Computed values

Formula & Symmetry & Case & Functional & Remark & Result \\
\hline
monoclinic ZrO$_{2}$ & - & N$_{\mathrm{O}}$–N$_{\mathrm{O}}$ pair, charge -1, spin 1/2, on the O site with 4 Zr at a mean 2.21 Å and the O site with 4 Zr at a mean 2.21 Å, about Ci symmetry, nucleus: O with 3 Zr at 2.05 to 2.17 Å, 3.01 Å from the atom with the most spin, mean of 2 alike & DD-PBE0 on HSE06 geometries & this charge is never the stable one & ¹⁷O isotropic hyperfine coupling constant -1.73 MHz; ¹⁷O anisotropic HFCC A$_{aniso}$ (A∥ = A$_{iso}$ + 2A_aniso) -1.89 MHz; ¹⁷O quadrupole coupling constant -0.62 MHz; site spin magnetisation (Voronoi-cell integration) 0.012 electrons \\
bare RuAl(110) & - & ordered monolayer of the carboxylic acid C13H26O2 (R-COOH → RCOO* + ½ H2, R = dodecyl), 5.32 molecules per nm², 2 per cell & r²SCAN+rVV10 on rev-vdW-DF2 geometries & this kind of calculation missed its lab check; r2SCAN+rVV10's magnetism here may be an artefact; such changes were mostly too negative & work function shift ΔΦ on coating -1.44 eV \\
non-crystalline In–Ga–Zn oxide with [In]:[Ga]:[Zn] = 1:4:1 & - & Ga atom (neighbours O at 1.86, 1.87 and 1.90 Å; H at 1.55 Å; nearest metal Zn at 2.96 Å; 1.55 Å from the defect) at an O vacancy holding one H (charge +1; as H on metal; the missing O was bonded to 1 In and 3 Ga; nearest metals Ga at 1.9 Å, Ga at 2.1 Å, Ga at 2.5 Å, In at 2.5 Å and Ga at 3.2 Å) & LAK ΔSCF on r²SCAN geometries & not checked against measurements; a learned potential made the glass; without the cell's charged background, about 0.2 eV higher per unit of positive charge & core-electron binding energy shift ΔCEBE of Ga 2p from the Ga mean in the defect-free film 0.38 eV \\
SiH$_{2}$I$_{2}$ on hydroxylated β-Ga$_{2}$O$_{3}$(010) (5.8 terminal and 5.8 bridging OH per nm²) & - & intact molecule, surface coverage 0.73 nm^-2 & r²SCAN+rVV10 & not checked against measurements; at best metastable, as a reacted form is lower in r2SCAN+rVV10 & E$_{slab}$+ads − E$_{slab}$ − E$_{ads}$,free -0.69 eV \\
non-crystalline In–Ga–Zn oxide with [In]:[Ga]:[Zn] = 3:1:1 & - & O atom (bonded to 2 In and 2 Zn; 3.53 Å from the defect) at interstitial H (charge -1; as H on metal; nearest metals In at 1.7 Å, Ga at 2.4 Å, Ga at 2.9 Å, In at 2.9 Å and In at 3.2 Å) & r²SCAN & not checked against measurements; a learned potential made the glass; usually not the lowest form at this charge; without the cell's charged background, about 0.2 eV higher per unit of positive charge; with the core hole its sign may differ & initial-state O 1s core-level binding energy shift relative to the O average in the defect-free film 0.18 eV; O 1s BE shift (initial state only, same atom, defective minus pristine) 0.11 eV \\
AlN(0001) covered with ¾ F per top-layer Al & - & recoil ejection of F from the surface, PKA: F with 2 F–Al bonds to the surface, depth from topmost atom: 0.49 Å, direction: outward normal, cell: 1.00 nm², temperature: 0 K & r²SCAN & - & mean fluorine-aluminum bond length to the surface before the kick 1.99 Å; pre-recoil Bader charge Q$_{B}$ of the F that receives the kick -0.90 e; mean partial charge from Bader analysis on the aluminum attached to it before momentum transfer 2.44 e \\
gas-phase dissociation Pt(MeCp)Me → PtMe + MeCp & - & - & CCSD(T)//ωB97X-D3(BJ) & not checked against measurements; a ground state's spin is unsure & BDE at 0 K 2.66 eV \\
non-crystalline In–Ga–Zn oxide with [In]:[Ga]:[Zn] = 1:3:2 & - & Zn atom (bonded to 4 O; 2.53 Å from the defect) at an O vacancy with one H 2.6 Å away (charge -1; as H on metal; the missing O was bonded to 1 Ga and 3 Zn; the metals nearest to the vacant site are Ga at 1.5 Å, Zn at 1.7 Å, Zn at 1.8 Å, Zn at 3.0 Å and Ga at 3.3 Å) & HSE06 on r²SCAN geometries & such values missed their lab check; a learned potential made the glass; metals trap two of the electrons, and in HSE06 such forms are almost never as stable as charge +1; the sign means little, as η is near 1 & electric quadrupole interaction constant C_Q(⁶⁷Zn) 22.1 MHz \\
MgO & Fm-3m & S$_{\mathrm{O}}$ defect, charge +1, spin 1/2, about D2h symmetry, nucleus: Mg with 5 O at 1.95 to 2.14 Å and 1 S at 2.31 Å, 2.31 Å from the atom with the most spin, mean of 2 alike & PBEsol on HSE06 geometries & the isotropic part lacks core polarization & ²⁵Mg Fermi contact term a$_{iso}$ 1.33 MHz; anisotropic ²⁵Mg hyperfine coupling constant b (A∥ = a + 2b) -0.04 MHz \\
isolated Mo adatom at the A step of stepped Re(0001) (square microfacet) & - & - & transition-state theory on r²SCAN+rVV10 & this method missed its lab check on barriers & k$_{hop}$,down per path (T = 25 °C) 3.3e-07 s⁻¹; k$_{hop}$,down per path (T = 100 °C) 0.0022 s⁻¹; k$_{hop}$,down per path (T = 250 °C) 51 s⁻¹; k$_{hop}$,down per path (T = 400 °C) 13000 s⁻¹ \\
initially bare Si(100), with buckled dimers (p(2×2)), then modified (added Br: 6.8 per nm²) & - & recoil ejection of SiBr from the surface, kick along the outward normal to the group SiBr as a whole, which has 3 Si-Si bonds to the surface and whose Si lies 2.10 Å below the highest atom, 1.18 nm² cell at 0 K & r²SCAN & Bader's method divides the host's own bonds unreliably & pre-recoil Bader charge Q$_{B}$ of the Si that receives the kick 0.59 e; mean partial charge from Bader analysis on the silicon attached to it before momentum transfer 0.21 e \\
bare InP(110) & - & neutral B atom on In's site, 1.47 nm² supercell & HSE06-D3(BJ)//r²SCAN+rVV10 & r2SCAN+rVV10 missed its lab check & ΔE$_{seg}$(L6→L1, the top layer), negative for favourable segregation -0.51 eV; ΔE$_{seg}$ from layer 6 to layer 2, negative when the atom prefers layer 2 -0.36 eV; E$_{seg}$ (layer 6 → layer 3), negative if favorable -0.10 eV; layer-6-to-layer-4 segregation energy, negative values favour segregation -0.06 eV \\
a-InGaZnO$_{4}$ & - & Zn atom (neighbours O at 1.91, 1.97, 1.98 and 2.02 Å; nearest metal Zn at 2.98 Å; 3.57 Å from the defect) at an O vacancy holding one H (charge 0; as H on metal; the missing O was bonded to 2 Ga and 2 Zn; nearest metals Zn at 1.7 Å, Zn at 2.0 Å, Ga at 2.2 Å, Ga at 2.4 Å and Zn at 3.4 Å) & r²SCAN & not checked against measurements; a learned potential made the glass; the isotropic part lacks core polarization; this form is never the stable one in HSE06 & ⁶⁷Zn Fermi contact coupling constant 13.3 MHz; ⁶⁷Zn hyperfine principal value (smallest in magnitude) 11.9 MHz; intermediate-magnitude ⁶⁷Zn A-tensor principal component 12.6 MHz; principal ⁶⁷Zn HFCC (largest in magnitude) 15.5 MHz \\
Si vacancy with added 3 H near the interface of SiO2 on the polar faces of 4H-SiC & - & distance from interface 1 0.7 Å, within 4H-SiC, (0001) Si-face in contact with SiO$_{2}$ & HSE & one site in one model; not checked against measurements & binding energy (positive if bound) relative to 3 free H atoms (Fermi level at the CBM of 4H-SiC) 10.93 eV \\
dissociation of adsorbed Nb(CH$_{3}$)$_{3}$Cl$_{2}$ into Nb(CH$_{2}$)(CH$_{3}$)$_{2}$Cl$_{2}$* and H* on Si-terminated NbSi$_{2}$(10-12) bearing 6.5 CH$_{3}$ per nm² & - & supercell area of 1.53 nm² & harmonic transition-state theory on RPBE//rev-vdW-DF2 & the barrier may be far too high, as the path may not begin at the reactant's lowest pose; the saddle has no imaginary mode on a rigid slab; the surface itself rearranges; the layer rearranges into a higher form than its reference, and a lower one may exist; may include a further rebuilding of the surface; may be too fast, as any rise to the separated fragments isn't counted & log10 γ (reaction probability per gas-phase collision with the surface, no blocking by the layer, 300 °C) -40.0 \\
reaction Ru(Me-amd)2(CO)2* → Ru(Me-amd)2(CO)* + CO* on Ru(10-15) precovered with 11.8 H per nm² & - & 1.69 nm² cell, Me-amd: N,N'-dimethylacetamidinate & r²SCAN+rVV10//rev-vdW-DF2 & the same calculation in rev-vdW-DF2 missed its lab check on clean surfaces' barriers; an adsorbed state may be short-lived; DFT didn't follow the whole path & activation energy (E$_{a}$) relative to the adsorbed reactant state 0.55 eV \\